Computed values

1. ZrSiAs2 [Pm]: r2SCAN meta-GGA sunlight absorbed by an opaque piece 49 %, daylight through a 10 nm film 17 %, width of hyperbolic range 0.00 eV, mean interband ε2 from 800 to 2500 nm 19
2. Sr-In-Sn compound Sr₂InSn₂ [C2/m]: r2SCAN meta-GGA sunlight absorbed by an opaque piece 49 %, daylight through a 10 nm film 20 %, width of hyperbolic range 0.00 eV, mean interband ε2 from 800 to 2500 nm 21
3. SrSnGe (strontium tin germanide) [P3m1]: r2SCAN meta-GGA sunlight absorbed by an opaque piece 55 %, daylight through a 10 nm film 19 %, width of hyperbolic range 0.00 eV, mean interband ε2 from 800 to 2500 nm 8.3
4. BaNbS₄ (barium niobium sulfide) [C2/c]: r2SCAN+rVV10 sunlight absorbed by an opaque piece 74 %, daylight through a 10 nm film 70 %, width of hyperbolic range 0.14 eV, mean interband ε2 from 800 to 2500 nm 2.0
5. SrMgGe (strontium magnesium germanide) [P4/nmm]: r2SCAN meta-GGA sunlight absorbed by an opaque piece 55 %, daylight through a 10 nm film 18 %, width of hyperbolic range 0.00 eV, mean interband ε2 from 800 to 2500 nm 3.2
6. AgCu₂SbS₄ [I-42m]: r2SCAN meta-GGA sunlight absorbed by an opaque piece 69 %, daylight through a 10 nm film 59 %, width of hyperbolic range 0.00 eV, mean interband ε2 from 800 to 2500 nm 8.3
7. BaSrAu₂As₂ (barium strontium gold arsenide) [P-3m1]: r2SCAN+rVV10 sunlight absorbed by an opaque piece 60 %, daylight through a 10 nm film 28 %, width of hyperbolic range 0.00 eV, mean interband ε2 from 800 to 2500 nm 8.8
8. Tl6PoO12 [R-3]: r2SCAN meta-GGA sunlight absorbed by an opaque piece 79 %, daylight through a 10 nm film 69 %, width of hyperbolic range 0.00 eV, mean interband ε2 from 800 to 2500 nm 1.7
9. Ag₂HgSnTe₄ (silver mercury tin telluride) [I-42m]: r2SCAN+rVV10 sunlight absorbed by an opaque piece 67 %, daylight through a 10 nm film 54 %, width of hyperbolic range 0.00 eV, mean interband ε2 from 800 to 2500 nm 6.7
10. BaAl2Ge2 [Pnma]: r2SCAN meta-GGA sunlight absorbed by an opaque piece 52 %, daylight through a 10 nm film 14 %, width of hyperbolic range 0.00 eV, mean interband ε2 from 800 to 2500 nm 4.2
11. Rb₂Tl₂Te₂S [C2/m]: r2SCAN+rVV10 sunlight absorbed by an opaque piece 64 %, daylight through a 10 nm film 67 %, width of hyperbolic range 0.71 eV, mean interband ε2 from 800 to 2500 nm 12
12. La₂NiSb₂ (lanthanum nickel antimonide) [P6₃/mmc]: r2SCAN+rVV10 sunlight absorbed by an opaque piece 57 %, daylight through a 10 nm film 37 %, width of hyperbolic range 0.00 eV, mean interband ε2 from 800 to 2500 nm 15
13. NaVSe₂ (sodium vanadium selenide) [R-3m]: r2SCAN meta-GGA sunlight absorbed by an opaque piece 74 %, daylight through a 10 nm film 59 %, mean interband ε2 from 800 to 2500 nm 3.5
14. LaY4P5 [Immm]: r2SCAN meta-GGA sunlight absorbed by an opaque piece 64 %, daylight through a 10 nm film 43 %, width of hyperbolic range 0.00 eV, mean interband ε2 from 800 to 2500 nm 7.4
15. Ca₂Ir₃O₈ (calcium iridium oxide) [R-3m]: r2SCAN meta-GGA sunlight absorbed by an opaque piece 70 %, daylight through a 10 nm film 96 %, width of hyperbolic range 0.54 eV, mean interband ε2 from 800 to 2500 nm 9.4
16. ZnCrN₂ (zinc chromium nitride) [I-42d]: r2SCAN meta-GGA sunlight absorbed by an opaque piece 64 %, daylight through a 10 nm film 49 %, width of hyperbolic range 0.00 eV, mean interband ε2 from 800 to 2500 nm 9.8
17. Ba2CuGe2Si [Fmmm]: r2SCAN meta-GGA sunlight absorbed by an opaque piece 58 %, daylight through a 10 nm film 32 %, width of hyperbolic range 0.00 eV, mean interband ε2 from 800 to 2500 nm 17
18. NiZr₂Se₄ (nickel zirconium selenide) [Cm]: r2SCAN meta-GGA sunlight absorbed by an opaque piece 60 %, daylight through a 10 nm film 40 %, width of hyperbolic range 0.00 eV, mean interband ε2 from 800 to 2500 nm 13
19. ZnSc₂Te₄ spinel: r2SCAN+rVV10 sunlight absorbed by an opaque piece 65 %, daylight through a 10 nm film 34 %, mean interband ε2 from 800 to 2500 nm 0.72
20. Ca-Sn-Bi compound Ca₄SnBi₂ [C2/m]: r2SCAN+rVV10 sunlight absorbed by an opaque piece 53 %, daylight through a 10 nm film 35 %, width of hyperbolic range 1.15 eV, mean interband ε2 from 800 to 2500 nm 25
21. Eu3InP3 [Pnma]: r2SCAN+rVV10 sunlight absorbed by an opaque piece 68 %, daylight through a 10 nm film 53 %, width of hyperbolic range 0.00 eV, mean interband ε2 from 800 to 2500 nm 9.8
22. Ba3Bi2CdO9 [P-3m1]: r2SCAN meta-GGA sunlight absorbed by an opaque piece 84 %, daylight through a 10 nm film 80 %, width of hyperbolic range 0.00 eV, mean interband ε2 from 800 to 2500 nm 1.6
23. RhNb₃S₆ (rhodium niobium sulfide) [P-1]: r2SCAN meta-GGA sunlight absorbed by an opaque piece 54 %, daylight through a 10 nm film 37 %, width of hyperbolic range 0.00 eV, mean interband ε2 from 800 to 2500 nm 27
24. LaZnSb [P3m1]: r2SCAN+rVV10 sunlight absorbed by an opaque piece 51 %, daylight through a 10 nm film 30 %, width of hyperbolic range 0.00 eV, mean interband ε2 from 800 to 2500 nm 22
25. HfNiSi (hafnium nickel silicide) [Pnma]: r2SCAN meta-GGA sunlight absorbed by an opaque piece 46 %, daylight through a 10 nm film 23 %, width of hyperbolic range 0.00 eV, mean interband ε2 from 800 to 2500 nm 33
26. Zr₂CS [R3m]: r2SCAN meta-GGA sunlight absorbed by an opaque piece 51 %, daylight through a 10 nm film 38 %, width of hyperbolic range 0.00 eV, mean interband ε2 from 800 to 2500 nm 32
27. La3SbPN [P21/m]: r2SCAN+rVV10 sunlight absorbed by an opaque piece 66 %, daylight through a 10 nm film 44 %, width of hyperbolic range 0.00 eV, mean interband ε2 from 800 to 2500 nm 3.5
28. ZnGeAsP [R3m]: r2SCAN meta-GGA sunlight absorbed by an opaque piece 65 %, daylight through a 10 nm film 46 %, width of hyperbolic range 0.00 eV, mean interband ε2 from 800 to 2500 nm 3.2
29. Cr₂C (chromium carbide) [P-31m]: r2SCAN meta-GGA sunlight absorbed by an opaque piece 42 %, daylight through a 10 nm film 16 %, mean interband ε2 from 800 to 2500 nm 38
30. Sr₂GeN₂ [P4₂/mbc]: r2SCAN meta-GGA sunlight absorbed by an opaque piece 73 %, daylight through a 10 nm film 73 %, width of hyperbolic range 0.52 eV, mean interband ε2 from 800 to 2500 nm 4.7
31. NiSc₆Se₅ (nickel scandium selenide) [C2/m]: r2SCAN meta-GGA sunlight absorbed by an opaque piece 63 %, daylight through a 10 nm film 54 %, width of hyperbolic range 0.00 eV, mean interband ε2 from 800 to 2500 nm 17
32. rock-salt EuSe: r2SCAN+rVV10 sunlight absorbed by an opaque piece 78 %, daylight through a 10 nm film 79 %, mean interband ε2 from 800 to 2500 nm 7.7